Simulation summary

MgCaSrAs2 (Cmc2_1) / r2SCAN+rVV10 / magnetic moment: 0.00 μB per atom
BaLi2O2 (Pnma) / r2SCAN / magnetic moment: 0.00 μB per atom
SrTbAl4 (R-3m) / BEEF-vdW (remark: 4f moments left out) / magnetic moment: 0.00 μB per atom
CsScS2 (R-3m) / r2SCAN+rVV10 / magnetic moment: 0.00 μB per atom
Ba3O(OH)4 (R-3m) / vdW-DF-cx / magnetic moment: 0.00 μB per atom
Rh3ScB2 (P6/mmm) / r2SCAN / magnetic moment: 0.00 μB per atom
Yb3Au2Te4 (F-43m) / r2SCAN+rVV10 / magnetic moment: 0.00 μB per atom
K3NaCr2O8 (P-3m1) / r2SCAN / magnetic moment: 0.00 μB per atom
Re3W9Hf4Y2 (P-3m1) / PBE / magnetic moment: 0.00 μB per atom
millerite (nickel sulphide) (R3m) / PBE / magnetic moment: 0.00 μB per atom
K2TaAsO6 (Fm-3m) / r2SCAN / magnetic moment: 0.00 μB per atom
K2PO4 (C2/m) / r2SCAN / magnetic moment: 0.00 μB per atom